Calculated properties

- clean, 2×1-reconstructed (001) face of silicon, band of the Ge-B stretch of BH2 bonded to two Ge (mixed with the skeletal bend at Ge bonded to B, Ge and two Si; the lower in wavenumber of 2 such; one mode per cell) at the reacting site after the step BH3(g) → BH2* + H* (at the two atoms of one dimer (bare Ge and bare Ge)), 2.4 nm² cell: r2SCAN+rVV10 (remark: the product may have lower forms) average interatomic distance in the bonds that stretch 2.215 angstrom, k∥ (Cartesian, interatomic, along the bond) 3.0 eV/Å², fraction of the band's vibrational character from the assigned motion 65 %
- gas-phase dissociation TiCl2(NEtMe)⁻ → TiCl2 + NEtMe⁻: ωB97M-V//ωB97X-D3(BJ) (remark: not checked against measurements) reaction energy for dissociation at 0 K 4.06 eV